According to DFT-r2SCAN, an O atom (bonded to 2 In and 2 Zn; 3.02 Å from the defect) at an O vacancy holding one H (charge -1; as H on metal; the missing O was bonded to 3 In and 1 Zn; nearest metals In at 1.9 Å, Zn at 2.3 Å, In at 2.3 Å, In at 2.5 Å and In at 3.7 Å) in amorphous 5:1:3 indium-gallium-zinc oxide (remark: not checked against measurements; a learned potential made the glass; it may ionize in a larger cell; metals trap two of the electrons, and in HSE06 such forms are almost never as stable as charge +1; without the cell's charged background, about 0.2 eV higher per unit of positive charge; with the core hole its sign may differ) has an initial-state O 1s binding energy relative to the average for oxygen in the defect-free film of -0.34 eV and an initial-state contribution to the O 1s binding energy shift, referenced to the same atom with no defect present of -0.02 eV.
At the r²SCAN+rVV10//rev-vdW-DF2 level, an adlayer of NH3 on Sc/Si-terminated ScSi(010) (axes c < a < b) (1.16 nm² cell) (remark: not checked against measurements; at best metastable in rev-vdW-DF2; the program warned about an electronic state) shows a mean adsorption energy per adsorbate at 8.6 per nm² (negative values mean binding) of -0.75 eV.
According to ωB97M-V/SMD//B3LYP-D4, the aqueous-phase Si-Si bond-breaking reaction of HF with Si(GeH<sub>3</sub>)(SiH<sub>3</sub>)(OH)-SiH<sub>3</sub> (a model compound for SiGe) (associative attack at 1 molar etchant, with 3 more water molecules included explicitly) (remark: this method missed its lab check) has a free energy of the pre-reaction complex with respect to the isolated reactants at 25 °C of 20.3 kJ/mol, a ΔG(separated reactants → TS1) for Si-F formation with 2 H transfers at 25 °C of 55.8 kJ/mol, a ΔG<sub>IM</sub> relative to the sum of the isolated reactants (adduct intermediate, T = 25 °C) of 48.7 kJ/mol, a second transition-state free energy at 25 °C for silicon–silicon bond cleavage with 2 hydrogen transfers, referenced to infinitely separated reactants of 90.4 kJ/mol and a G(product complex) − G(separated reactants) at 25 °C of -87.6 kJ/mol.
At the harmonic transition-state theory on RPBE//rev-vdW-DF2 level, SiF<sub>2</sub>N(CH<sub>3</sub>)<sub>2</sub>* → SiFN(CH<sub>3</sub>)<sub>2</sub>* + F* on the Si-terminated tetragonal WSi<sub>2</sub>(112) surface (remark: a lower minimum than the products' lies just after the saddle) shows a 300 °C reverse rate constant per site at unit coverages, log10(k/s⁻¹) of 8.8.